Calculated properties

crystal, case, functional, remark, thermodynamically stable charge state with Fermi level at the valence band edge of β-Ga₂O₃ [e], stable charge state at E_F = CBM of β-Ga₂O₃ [e]
interstitial H near the amorphous SiO₂/β-Ga₂O₃(010) interface, "amorphous SiO₂ layer, 3.4 Å away from interface 1, bonded to 1 oxygen when the charge is +1 and to 1 silicon when it is -1", HISS, one site in one model; shallow levels aren't counted; its depth differs with its charge, 1, -1